Computed values

## orthorhombic Rb3Ga2As2 [Immm, orthorhombic], wavelength: 1550, thickness: 10
r²SCAN, for the best-conducting or the mean polarisation results
lowest plasmon energy ħω_p (highest-conductivity or averaged polarization): 0.79 eV
threshold energy for interband transitions to give ε″ = 1 (most conductive or averaged polarisation): 1.84 eV